Calculated properties

TASK predicts that Pt3Pd3GeSi2 [P-62m, no. 189] has a density of states within about 0.2 eV of the Fermi level of 0.169 states/eV per atom.
PBEsol gives IrSiTe [P2_1/c, no. 14] a lowest optical phonon at the zone centre (negative if imaginary) of 89.72 cm⁻¹.
optB88-vdW predicts that AgIn [P21/m] has a volume of 21.9 Å³ per atom.
HISS gives Pb2CaMoO6 [C2/m] (on the lattice of Ba2CaMoO6) (remark: without LO-TO splitting) a highest zone-center phonon of 799 cm⁻¹.
PBEsol predicts that LaGeN2F [Cmcm, no. 63] has a mean electronic relative permittivity of 5.630 and a long-wavelength refractive index (mean over directions) of 2.373.
PBEsol+DMFT gives V4CN3 [P2/m, no. 10] (same cell size and shape as Nb4CN3) a largest lasting moment of a d shell in the paramagnet of 0.391 μB, a largest instantaneous moment of a d shell of 1.796 μB and a mass enhancement of the quasiparticles of 1.514.
mBEEF predicts that IrO2 [Pa-3, no. 205] has a density of states within about 0.4 eV of the Fermi level of 0.614 states/eV per atom.
r2SCAN predicts that Ag2LaPtGa [I4mm, no. 107] has a density of states within about 0.2 eV of the Fermi level of 0.347 states/eV per atom, a Drude plasma energy (mean over directions) of 3.978 eV, a Drude plasma energy (in the basal plane) of 3.998 eV, a Drude plasma energy (along c) of 3.937 eV, a resistivity times mean free path, ρλ (mean over directions) of 20.07 10⁻¹⁶ Ω m² and a resistivity times mean free path, ρλ (in the basal plane) of 19.22 10⁻¹⁶ Ω m².
MACE-MPA-0 (machine-learned potential) gives Ti2ZnGa [I4/mmm, no. 139] a shear modulus (Hill average) of 63.18 GPa, a Young's modulus (Hill average) of 161.2 GPa, an elastic constant C11 of 176.7 GPa, an elastic constant C12 of 79.21 GPa, an elastic constant C13 of 99.25 GPa and an elastic constant C33 of 170.1 GPa.
PET-OMAD-S (machine-learned potential) predicts that Sc2YAlO6 [R-3, no. 148] has an elastic constant C44 of 62.84 GPa, a Poisson's ratio (Hill average) of 0.267, a longitudinal speed of sound in a polycrystal of 7.849 km/s, a transverse speed of sound in a polycrystal of 4.423 km/s and an elastic Debye temperature of 646.0 K.
PBEsol predicts that Rh2O3(II)-type Ga2O3 ((100) biaxial strain, ε = +1%) has a computed smallest direct gap of 2.414 eV. In experiments on unstrained Ga2O3 (β, C2/m), the smallest direct gap is 4.9 eV (ARPES).
PBEsol gives ordered Ba0.8Ca0.2S [R-3m, no. 166] an elastic Debye temperature of 271.8 K.
SevenNet-0 (machine-learned potential) predicts that YTiPdCu [F-43m] (remark: doubtful: the cell is unstable against strain in DFT) has a bulk modulus of 94 GPa.
r2SCAN predicts that Ba2ErPO6 [Fm-3m, no. 225] (uniaxial strain ε = +1.6% along [110]) has a magnetic moment of 0.30 μB per atom.
LDA predicts that Os2S5 [C2/m] has a computed band gap of 0.00 eV.
HISS predicts that Mo2CoB2 [Immm, no. 71] ((001) biaxial strain, ε = +1%) has a volume of 10.0 Å³ per atom.
rSCAN gives Ta3W [P4/mmm, no. 123] a density of states within about 0.2 eV of the Fermi level of 1.025 states/eV per atom and a mean Fermi velocity of 5.925 10⁵ m/s.
PBEsol gives Na2TlInCl4 [P2/m, no. 10] (remark: doubtful) an electron effective mass of 0.61 electron masses.
r2SCAN predicts that ordered SnS0.25Se0.75 [Pmmm, no. 47] has a formation energy of -0.40 eV per atom.
r²SCAN+rVV10 gives RaPbTeO6 [P312] an electron effective mass of 0.41 electron masses.
GFN1-xTB (tight binding) predicts that SnPt4S3Se7 [P3m1, no. 156] has a volume of 17.9 Å³ per atom.
r2SCAN predicts that CaYAu2Li2 [Cm, no. 8] has a volume of 21.2 Å³ per atom.
LDA predicts that LiRb2TeF [P4/mmm, no. 123] has an electron effective mass of 0.28 electron masses.
PBEsol predicts that Li2HgBr4 [I-42m, no. 121] (at 1 GPa) has a lowest optical phonon at the zone centre (negative if imaginary) of 42.34 cm⁻¹, a mean electronic relative permittivity of 3.876, a long-wavelength refractive index (mean over directions) of 1.969 and a birefringence (extraordinary less ordinary index) of -0.031.